DFT results

famatinite-type GaIn3As4, neutral antisite In on the Ga sublattice (In_Ga), 32-atom cell, from the pure elements; PET-OMAD-S (machine-learned potential); E_form: 0.26 eV
Sn6CuAu2Ni3 (10-10) surface in P-31m, 18.3 Å film; N12; density of states within about 0.2 eV of the Fermi energy: 0.513 states/eV per atom